formula & symmetry & theory & result \\
\hline
ordered MgTe$_{0.25}$Se$_{0.75}$ & R3m, no. 160 & r²SCAN+rVV10 and r²SCAN & elastic constant (C11) 73.7 GPa; elastic constant (C12) 35.7 GPa; elastic constant (C13) 31.1 GPa; elastic constant (C33) 79.5 GPa; elastic constant (C44) 13.4 GPa; elastic constant (C14) 6.7 GPa \\
ordered Mg$_{0.25}$Hg$_{0.75}$Te & Pmn2$_1$, no. 31 & r²SCAN+rVV10 and r²SCAN & elastic constant (C44) 10.5 GPa; elastic constant (C55) 10.5 GPa; elastic constant (C66) 11.2 GPa \\
barium manganese tetrafluoride (BaMnF$_4$) & Cmc2$_1$, no. 36 & PBEsol+U & elastic constant (C11) 140 GPa; elastic constant (C12) 37.6 GPa; elastic constant (C13) 57.8 GPa; elastic constant (C22) 67.5 GPa; elastic constant (C23) 39.7 GPa; elastic constant (C33) 67.2 GPa \\
MgMnTi(PO4)3 & Cc & PBEsol+U & elastic constant (C11) 186 GPa; elastic constant (C12) 84.7 GPa; elastic constant (C13) 86.0 GPa; elastic constant (C22) 229 GPa; elastic constant (C23) 99.5 GPa; elastic constant (C33) 202 GPa \\